First-principles data

Crystal; Symmetry; Theory; Mixing enthalpy with respect to Fm-3m PuSe and Fm-3m PuS [meV per atom]; Poisson's ratio (Voigt–Reuss–Hill average); Longitudinal acoustic velocity (polycrystalline average) [km s⁻¹]; v_t (polycrystal) [km s⁻¹]; Debye temperature derived from elastic moduli [K]
Pu4Se3S; Pm-3m; PBEsol; 21.38; 0.272; 3.492; 1.954; 226.7